| Formula | Space group | System | Functional | Remark | Result |
|---|---|---|---|---|---|
| berlinite-type GaPO$_{4}$ | - | - | DFT-PBE | doubtful | harmonic mean of the directional hole effective masses 6.778 mₑ |
| InGa$_{3}$Te$_{2}$Se$_{2}$ | P3m1, #156 | -4.5% biaxial strain parallel to (0001) | HSE06+D3(BJ) | doubtful: the step to a band edge, which was taken from another method's bands, may not hold here | theoretical E$_{gap}$ 0.58 eV |
| Ge$_{2}$BiSb$_{3}$Te$_{8}$ | R3m, #160 | -1.5% biaxial strain parallel to (0001) | optB88-vdW | - | atomic volume 33.1 Å^3/atom |
| WMoS$_{2}$Te$_{2}$ | P3m1, #156 | - | PBE+D3(BJ) | - | unit-cell edge length a 3.312 Å; length of lattice vector c 25.82 Å; volumetric mass density 8.111 g/cm3; avg. NN distance r$_{NN}$ 2.543 Å; smallest first-neighbour distance of sulfur 2.419 Å; distance from sulfur to the furthest atom in its first coordination sphere 2.440 Å |